Calculated properties

compound & symmetry & method & average volume per atom [Å3/atom] \\
\hline
RhAu3Sb2 & P1 & r2SCAN+rVV10 & 20 \\